β-silicon nitride (space group P63/m, No. 176), nearest-neighbor Si_N–Mg_Si pair, N site surrounded by 3 Si atoms averaging 1.74 Å away, m_tot(q = -2) = 1 μB, m_tot(q = -3) = 0 μB by HSE06 (remark: the pair isn't bound at some charges; such energies were too low in their lab check) → vertical emission energy for radiative capture of an electron by the defect in charge state -2 0.39 eV, vertical photoionization energy for electron emission from charge state -3 2.64 eV, vertical optical emission energy, defect to valence band, charge -3 before capture 3.13 eV, vertical absorption energy for exciting a valence band electron to the defect at charge -2 5.38 eV
osbornite (titanium nitride), S_Ti by PBEsol (remark: not checked against measurements) → defect relaxation volume 2.4 Å³, biaxial strain coefficient of the formation energy, (001) plane, tensile strain positive -72 meV/%, dE_f/dε (uniaxial stress ∥ [100], tensile ε > 0) -30 meV/%
reaction AlH3(N(CH3)3)* → AlH3* + N(CH3)3* on Al-terminated Al3Ta(110) precovered with 7.2 CH3 per nm², periodic surface cell of 1.4 square nanometres by optB88-vdW//rev-vdW-DF2 (remark: the same calculation in rev-vdW-DF2 missed its lab check on clean surfaces' barriers; the layer rearranges into a lower form than its reference; only an estimate, as no saddle converged) → apparent activation energy relative to the gas-phase reactant -0.03 eV, ΔETS relative to the clean surface (gas-phase reference for both) 0.95 eV
the reaction HfH(NH2)CpCl2* → Hf(NH2)CpCl2* + H* on Hf/N-terminated HfN(100) by rev-vdW-DF2 (remark: this method missed its lab check) → activation barrier relative to the adsorbed reactant 0.92 eV
a 5-layer stack of H-MoTe2 in AbA BcB CaC AbA CaC stacking, sites lettered from the bottom, anions in capitals by r2SCAN+rVV10 (remark: not checked against measurements) → interlayer binding energy per van der Waals gap 21.65 meV/Å², electrostatic potential step Δφ across the slab (vacuum above minus below) -107.5 mV, vertical 2D polarization (up is positive) -0.952 pC/m
gaseous AlHCl, name: chlorohydridoaluminium by G0W0@ωB97X-D3(BJ)//ωB97X-D3(BJ) (remark: not checked against measurements) → ionisation energy of occupied level 7, counted from the highest, degenerate levels grouped 15.0 eV, ionisation energy of occupied level 8, counted from the highest, degenerate levels grouped 24.9 eV
V_O with added H near the a-ZrO2/a-Al2O3 interface, z = 5.4 Å into amorphous ZrO2, with z = 0 at interface 1 by r²SCAN (remark: one site in one model; a lower structure may be missing; the passivant doesn't stay bonded at the defect; includes a wider rearrangement of the stack; not checked against measurements) → energy required to remove the H atom to a free atom, with the Fermi level at the VBM of amorphous ZrO2 4.65 eV, binding energy with respect to atomic H (positive = exothermic binding) at EF = EV + Eg/2 of amorphous ZrO2 2.65 eV
the reaction H2* → 2 H* on Mo(321) precovered with 3.0 (CH3)3CN per nm², 1.67 nm² cell by optB88-vdW//rev-vdW-DF2 (remark: the same calculation in rev-vdW-DF2 missed its lab check on clean surfaces' barriers; the layer rearranges into a higher form than its reference, and a lower one may exist; an adsorbed state may be short-lived; it may split as it lands; the layer has a lower arrangement that the search missed; the search may have missed a lower arrangement of the layer) → activation barrier relative to the adsorbed reactant 0.03 eV